{"compound": "monoclinic ordered Hf0.25Ti0.75O2", "space_group": "No. 8", "system": "+1% biaxial strain in the (100) plane", "method": "PBE0", "computed smallest direct gap [eV]": 4.747}
{"compound": "tetragonal Mn-Pt compound MnPt3", "space_group": "No. 123", "system": "+1.6% biaxial strain in the (001) plane", "method": "PBEsol", "net magnetic moment [μB per atom]": 0.00, "experiment": "unstrained MnPt3 (Cu3Au type, Pm-3m): saturation moment per atom 1.01 μB (0 K, ordered state)"}
{"compound": "trigonal Sn3Br2I4", "space_group": "No. 164", "method": "SOGGA", "mean electronic relative permittivity": 6.332, "long-wavelength refractive index (mean over directions)": 2.516}
{"compound": "tetragonal indium oxide InO", "space_group": "No. 92", "method": "HSE06", "volume [Å³ per atom]": 22.0}
{"compound": "rhombohedral Ru-Pt-Ag-Ir compound RuPt2AgIr4", "space_group": "No. 166", "system": "on the lattice of RuPt2AgCu4", "method": "GAM", "density of states within about 0.2 eV of the Fermi level [states/eV per atom]": 1.005, "spin polarisation near the Fermi level [%]": 16.94, "largest spin moment on one atom [μB]": 1.411}
{"compound": "hexagonal V-Mn-Co compound VMnCo6", "space_group": "No. 187", "method": "HSE06", "computed band gap [eV]": 0.00}
{"compound": "monoclinic SrCaSnPbTe4", "space_group": "No. 10", "method": "HSE06", "mean electron effective mass [electron masses]": 0.21}
{"compound": "ZrTiSnS6", "space_group": "R3", "method": "r²SCAN+D3(BJ)", "volume [Å³ per atom]": 21.8}